Calculated properties

Compound & System & Theory & Remark & Result \\
\hline
rutile TiO2 & (101) film clamped to the lattice of SnO2, space group Pc, the ideal rutile cell's axes, single domain at 0 K and fixed strain & DFT-PBEsol & the same calculation in r2SCAN+rVV10 missed its lab check; the cell is polar, so this may be a frozen ferroelectric's response; undoped rutile TiO2 comes out much too soft & cross-plane relative permittivity ε$_r$ from the D–E chord between ±1 MV/cm 192; out-of-plane ΔP at 1 MV/cm (stiffer polarity) 13.43 μC/cm2; electrostatic energy density stored at 1 MV/cm in the dielectrically stiffer direction along the film normal 6.29 J/cm³ \\
rutile cell of 8 TiO$_2$ formula units with 1 Ti replaced with Al and 1 H inserted interstitially & single-domain (001) film at 0 K, biaxial strain of -2%, lowest-energy atomic arrangement found, space group P1, ideal rutile basis with a ≤ b, constant-strain values & DFT (LDA) & the same calculation in r2SCAN+rVV10 missed its lab check; undoped rutile TiO2 comes out much too soft & cross-plane relative permittivity ε$_r$ from the D–E chord between ±1 MV/cm 98.6; out-of-plane ΔP at 1 MV/cm (stiffer polarity) 8.57 μC/cm2; electrostatic energy density stored at 1 MV/cm in the dielectrically stiffer direction along the film normal 4.21 J/cm³ \\
Hf-doped SrTiO$_3$ perovskite (1 Hf replacing Ti per 4 f.u.) & (001) epi film, biaxial strain 0%, SG P1, pc axes a ≤ b, single domain, 0 K, const. strain & DFT (LDA) & the same calculation in r2SCAN+rVV10 missed its lab check; for one orientation of the dopants; seems to include a switch that may be irreversible; the cell is polar, so this may be a frozen ferroelectric's response; its symmetry isn't settled; omits the quantum motion that keeps real SrTiO3 non-polar & cross-plane relative permittivity ε$_r$ from the D–E chord between ±1 MV/cm 191; out-of-plane ΔP at 1 MV/cm (stiffer polarity) 4.86 μC/cm2; electrostatic energy density stored at 1 MV/cm in the dielectrically stiffer direction along the film normal 2.33 J/cm³ \\
perovskite CaTiO3 with 1 N for O and 1 F for O in 8 formula units & lowest arrangement found, stress-free, space group P1, pseudocubic axes a ≤ b ≤ c, single domain at 0 K and fixed strain & DFT (LDA) & the same calculation in r2SCAN+rVV10 missed its lab check; functionals disagree on how polar it is; r2SCAN+rVV10 overestimates undoped CaTiO3's permittivity & dielectric constant along b between fields of ±1 MV/cm 104; induced polarization along b at 1 MV/cm (stiffer sense) 8.98 μC/cm2; energy stored per unit volume in a 1 MV/cm field along the stiffer of the ±b directions 4.23 J/cm³; b-axis polarisation at 1 MV/cm relative to zero field (softer sense) 9.24 μC/cm2; energy-storage density W at E = 1 MV/cm (E ∥ b, softer polarity) 4.39 J/cm³ \\